Simulation summary

Calculations on intermetallic Ti12HfIn3 (space group Imm2) with SCAN+rVV10 yield a N(E) within ~0.4 eV of E_F of 1.150 states/eV per atom. With HSE03, we obtain for Zn_Nb× in intermetallic Nb2Rh9Zn (space group P4/mmm) (cell size N_atoms = 48) a N(E) within ~0.4 eV of E_F of 0.605 states/eV per atom. Calculations on Ga substituting for Sb (next to 4 Ca and 8 Sb) in CaSb2 (space group Fddd) (1 in 16) with HSE12s (remark: doubtful) yield a N(E) within ~0.4 eV of E_F of 0.271 states/eV per atom. Calculations on Pt_Ni in intermetallic TiCoNiCu (space group F-43m) (substituted fraction x = 1/8) with r2SCAN+rVV10 yield a N(E) within ~0.4 eV of E_F of 0.528 states/eV per atom. With HISS, we obtain for Pt substituting for Ir in Ta2NbIr (space group P42/mmc) (1 in 8) a N(E) within ~0.4 eV of E_F of 0.420 states/eV per atom. Calculations on CaLaPd5P2 (space group P4/mmm) with rev-vdW-DF2 yield a N(E) within ~0.4 eV of E_F of 0.263 states/eV per atom. Calculations on niobium vanadium boride (NbVB) (space group I4/mmm) with DFT (PBEsol) yield a N(E) within ~0.4 eV of E_F of 0.459 states/eV per atom. Calculations on Sb_Se (site 3 of 3) in PtTaSSe3 (space group P3m1) (substituted fraction x = 1/12) with HSE06+D3(BJ) yield a N(E) within ~0.4 eV of E_F of 0.368 states/eV per atom. Calculations on v_Ni× in intermetallic V2NiAu (space group P4/mmm) (cell size N_atoms = 32) with MVS yield a N(E) within ~0.4 eV of E_F of 1.052 states/eV per atom. With HSE12s, we obtain for intermetallic Ti2Pt9In (space group P4/mmm) a N(E) within ~0.4 eV of E_F of 0.320 states/eV per atom. Calculations on intermetallic Sr2AuCu3Sn4 (space group P-4m2) with DFT (PBEsol) yield a N(E) within ~0.4 eV of E_F of 0.417 states/eV per atom. Calculations on Bi_Ti in intermetallic TiAu4 (space group C2/m) (substituted fraction x = 1/6) with DFT (PBEsol) yield a N(E) within ~0.4 eV of E_F of 0.558 states/eV per atom. Calculations on Sb_As (site 3 of 3) in strontium palladium nickel arsenide (Sr2PdNi3As4) (space group P-4m2) (x_Sb = 25%) with r2SCAN+rVV10 yield a N(E) within ~0.4 eV of E_F of 0.563 states/eV per atom. With HSE12s, we obtain for La2Ir2ZnPd (space group C2/m) a N(E) within ~0.4 eV of E_F of 0.340 states/eV per atom and an enthalpy of mixing ΔH_mix from the Imma end members LaIrPd and LaIrZn of -93.11 meV atom⁻¹. Calculations on zirconium niobium ruthenium carbide (ZrNbRuC) (space group P-6m2) with r2SCAN meta-GGA yield a N(E) within ~0.4 eV of E_F of 0.600 states/eV per atom. Calculations on La_Au× (12-fold site) in intermetallic LaAu9Zn3 (space group P-1) (cell size N_atoms = 26) with HSE06 hybrid DFT yield a N(E) within ~0.4 eV of E_F of 0.305 states/eV per atom. With r2SCAN+SOC, we obtain for V_Ga× (site 3 of 3) in intermetallic Y2Pt3ZnGa4 (space group P-4m2) (cell size N_atoms = 30) a N(E) within ~0.4 eV of E_F of 0.475 states/eV per atom. Calculations on Bi_Si in NiSi (nickel monosilicide) (space group Pmmn) (substituted fraction x = 1/16) with SG4 yield a N(E) within ~0.4 eV of E_F of 0.353 states/eV per atom. Calculations on niobium manganese phosphide (NbMn4P2) (space group P42/mnm) with HISS yield a N(E) within ~0.4 eV of E_F of 0.477 states/eV per atom. Calculations on V_Al× (site 1 of 4) in ordered Sr0.75Ca0.25Al2 (space group P3m1) (cell size N_atoms = 36) with r2SCAN meta-GGA yield a N(E) within ~0.4 eV of E_F of 0.454 states/eV per atom. Calculations on intermetallic Mo5Ag2 (space group I4/mmm) with AM05 yield a N(E) within ~0.4 eV of E_F of 0.828 states/eV per atom. With DFT (PBEsol), we obtain for Ag_Ga× in intermetallic Sc2AgGa (space group P4/mmm) (cell size N_atoms = 32) a N(E) within ~0.4 eV of E_F of 0.813 states/eV per atom. With r2SCAN meta-GGA, we obtain for Ga_Co in cobalt palladium germanide (CoPdGe4) (space group R-3m) (substituted fraction x = 1/4) a N(E) within ~0.4 eV of E_F of 0.368 states/eV per atom. With r2SCAN+D3(BJ), we obtain for v_S× in V2CS (space group R-3m) (cell size N_atoms = 28) a N(E) within ~0.4 eV of E_F of 0.691 states/eV per atom.